crystal & theory & remark & harmonic Gibbs free energy of adsorption at 10 Pa and 200 °C [eV] & harmonic Gibbs free energy of adsorption at 10 Pa and 300 °C [eV] & harmonic Gibbs free energy of adsorption at 10 Pa and 400 °C [eV] \\
\hline
cyclo[C(CH3)CH2CH2CH2CH] adsorbed on Ir(100) & optB88-vdW//rev-vdW-DF2 & the same calculation in rev-vdW-DF2 missed its lab check on binding energies & -0.42 & -0.13 & 0.16 \\
Zr(CH3)2Cp2 adsorbed on Al-terminated D023-ZrAl3(110) & optB88-vdW//rev-vdW-DF2 & the same calculation in rev-vdW-DF2 missed its lab check on binding energies & 0.60 & 0.89 & 1.17 \\